Computed values

crystal & symmetry & functional & result \\
\hline
CrAu5 & Cm & DFT-r2SCAN & Cr-projected spin moment magnitude from a calculation with spin-orbit coupling 3.74 μB \\
Cs2MnI4 & P21/m & r2SCAN+U+rVV10 & Mn-projected spin moment magnitude from a calculation with spin-orbit coupling 4.48 μB \\
WCrRh$_{6}$ & P4/mmm, #123 & DFT-r2SCAN & Cr-projected spin moment magnitude from a calculation with spin-orbit coupling 2.81 μB; Rh-projected spin moment magnitude from a calculation with spin-orbit coupling 0.16 μB; net spin magnetisation including spin-orbit coupling 2.00 μB per formula unit \\
Sc$_{6}$NpO$_{12}$ & R$\bar{3}$, #148 & r2SCAN+U & Np-projected spin moment magnitude from a calculation with spin-orbit coupling 0.96 μB; net spin magnetisation including spin-orbit coupling 0.94 μB per formula unit \\
Cu$_{10}$Mn$_{2}$Fe$_{3}$Sn$_{5}$S$_{20}$ & I222, #23 & DFT-r2SCAN & Mn-projected spin moment magnitude from a calculation with spin-orbit coupling 4.14 μB; Fe-projected spin moment magnitude from a calculation with spin-orbit coupling 3.23 μB \\
NaPuCl6 & Fm-3m & r2SCAN+U & Pu-projected spin moment magnitude from a calculation with spin-orbit coupling 3.03 μB \\
CoIr$_{5}$Ga$_{6}$ & Cmmm, #65 & DFT-r2SCAN & Co-projected spin moment magnitude from a calculation with spin-orbit coupling 1.32 μB; net spin magnetisation including spin-orbit coupling 1.08 μB per formula unit \\
TiTaPt$_{2}$ & Cmmm, #65 & DFT-r2SCAN & Ti-projected spin moment magnitude from a calculation with spin-orbit coupling 0.61 μB \\
NaTlMnCl5 & C2/c & r2SCAN+U+rVV10 & Mn-projected spin moment magnitude from a calculation with spin-orbit coupling 3.72 μB; net spin magnetisation including spin-orbit coupling 4.00 μB per formula unit \\
HfMnGe & P$\bar{6}$2m, #189 & DFT-r2SCAN & Hf-projected spin moment magnitude from a calculation with spin-orbit coupling 0.30 μB; Mn-projected spin moment magnitude from a calculation with spin-orbit coupling 3.34 μB; net spin magnetisation including spin-orbit coupling 2.82 μB per formula unit \\
Hf$_{2}$TiFe$_{3}$ & P4/mmm, #123 & DFT-r2SCAN & Ti-projected spin moment magnitude from a calculation with spin-orbit coupling 0.50 μB; net spin magnetisation including spin-orbit coupling 0.25 μB per formula unit \\
RbPuIrO$_{6}$ & C2/m, #12 & r2SCAN+U & Ir-projected spin moment magnitude from a calculation with spin-orbit coupling 0.63 μB; net spin magnetisation including spin-orbit coupling 0.78 μB per formula unit \\
RbKPaBr$_{6}$ & P$\bar{3}$1c, #163 & r2SCAN+rVV10 & Pa-projected spin moment magnitude from a calculation with spin-orbit coupling 0.90 μB; net spin magnetisation including spin-orbit coupling 0.94 μB per formula unit \\
TiRuSn & Pnma, #62 & DFT-r2SCAN & Ti-projected spin moment magnitude from a calculation with spin-orbit coupling 0.34 μB; net spin magnetisation including spin-orbit coupling 0.41 μB per formula unit \\
MnCo$_{2}$PtN & P4/mmm, #123 & DFT-r2SCAN & Mn-projected spin moment magnitude from a calculation with spin-orbit coupling 3.19 μB; Co-projected spin moment magnitude from a calculation with spin-orbit coupling 1.69 μB; Pt-projected spin moment magnitude from a calculation with spin-orbit coupling 0.34 μB; net spin magnetisation including spin-orbit coupling 7.33 μB per formula unit \\
Np$_{2}$PuF$_{11}$ & Ibam, #72 & r2SCAN+U & Np-projected spin moment magnitude from a calculation with spin-orbit coupling 2.48 μB; Pu-projected spin moment magnitude from a calculation with spin-orbit coupling 4.26 μB; net spin magnetisation including spin-orbit coupling 10.58 μB per formula unit \\
Am$_{2}$Ge$_{2}$O$_{7}$ & Fd$\bar{3}$m, #227 & DFT-r2SCAN & Am-projected spin moment magnitude from a calculation with spin-orbit coupling 5.07 μB; net spin magnetisation including spin-orbit coupling 11.69 μB per formula unit \\
Pu3TeBr7 & P3m1 & r2SCAN+rVV10 & Pu-projected spin moment magnitude from a calculation with spin-orbit coupling 4.66 μB; net spin magnetisation including spin-orbit coupling 14.58 μB per formula unit \\
U$_{2}$Co$_{3}$Ge & P6$_{3}$/mmc, #194 & DFT-r2SCAN & U-projected spin moment magnitude from a calculation with spin-orbit coupling 0.82 μB; Co-projected spin moment magnitude from a calculation with spin-orbit coupling 0.58 μB \\
AgVTe4 & C2/m & r2SCAN+rVV10 & V-projected spin moment magnitude from a calculation with spin-orbit coupling 1.96 μB \\
Sc5Sn2As & I4/mcm & DFT-r2SCAN & Sc-projected spin moment magnitude from a calculation with spin-orbit coupling 0.30 μB; net spin magnetisation including spin-orbit coupling 2.38 μB per formula unit \\
Ca$_{3}$Mn$_{2}$CmO$_{8}$ & P4mm, #99 & r2SCAN+U & Cm-site μ$_{spin}$ magnitude (incl. SO coupling) 6.06 μB; net spin magnetisation including spin-orbit coupling 0.17 μB per formula unit \\
Ba2Ta3WO12 & R-3m & r2SCAN+U & W-projected spin moment magnitude from a calculation with spin-orbit coupling 0.43 μB \\
BiMnS$_{2}$Cl & Pnma, #62 & DFT-r2SCAN & Mn-projected spin moment magnitude from a calculation with spin-orbit coupling 4.34 μB \\